1. tin lead fluoride (Sn$_3$PbF$_8$) (space group Pm-3m): DFT (PBE) (remark: doubtful: it includes the strain energy of another functional's geometry) mixing enthalpy with respect to Fm-3m PbF$_2$ and Fm-3m SnF$_2$ 0.429 meV atom⁻¹